DFT results

| formula | symmetry | case | functional | remark | result |
|---|---|---|---|---|---|
| Ba2SrFe2SnO9 | P-3m1, no. 164 | - | MACE-MPA-0 (machine-learned potential) | - | bulk modulus B 122 GPa |
| Ta2MoS5Se | Cm, no. 8 | 2D slab, 2L | LDA | doubtful | work function φ 6.09 eV |